Simulation summary

| compound | system | method | remark | result |
|---|---|---|---|---|
| substitutional Mn_Ti at the 180° domain boundary on (100) in tetragonal BaTiO₃ | a and b locked to those of SrTiO₃, defect with q = 0 at (0.5, 0.5, 0.5) (non-polar parent cell, fractional), A_wall = 65 Å² per defect | LDA on r2SCAN+rVV10 geometries | not checked against measurements | Eb to the domain wall (positive if attractive) 0.014 eV; absolute domain-to-domain energy difference of the defect 0.000 eV |
| monoclinic zirconia | diffusion of interstitial indium, path: the lowest for long-range travel within one plane, charge +1 | hybrid DFT (HSE06) | a rival form or path lies close; not checked against measurements | lowest principal value of the migration dipole tensor, P_saddle − ⟨P_ground⟩ with the ground state averaged over its orientations (positive when it dilates the lattice) -12.6 eV; ΔP2 (ΔP1 ≤ ΔP2 ≤ ΔP3), principal values of the saddle-point elastic dipole minus the orientation-averaged ground-state dipole, positive = expansive 13.7 eV; largest principal value of the saddle-point elastic dipole tensor relative to the orientationally averaged ground-state dipole tensor (positive for lattice expansion) 15.4 eV |